Computed values

r2SCAN meta-GGA run on SrCu4P2 (P4_2/mnm, #136) finished: absorption cross section per unit volume of a small sphere in water from 400 to 700 nm = 15 μm²/μm³, absorption cross section per unit volume of a small sphere in water from 700 to 1350 nm = 6.2 μm²/μm³
r2SCAN meta-GGA run on Y6GeC2Se3 (C2/m) finished: bulk modulus = 88 GPa
r2SCAN meta-GGA run on ScRuRhSi (F-43m) finished: heat of formation = -0.94 eV/atom
r2SCAN meta-GGA run on ZnO (Pbca, #61) finished: distance to the convex hull = 37 meV per atom, cohesive energy Ec = 3.76 eV/atom, density ρ = 5.47 g/cm³ [measured: ZnO (P63mc): cohesive energy 728.18 kJ/mol, or 3.7735 eV per atom (atomisation enthalpy at 298 K); ZnO (zincite, P63mc): density 5.6 g/cm³]